DFT results

gas-phase abstraction from RhH(CO)4 by atomic oxygen to form Rh(CO)4 and OH / ωB97X-D3(BJ) / Hirshfeld charge on the Rh in the first product: 0.12 e / O-H distance (new bond in the second product): 0.98 Å / O-H Mayer bond order (new bond in the second product): 0.99 / Hirshfeld charge on the O in the second product: -0.17 e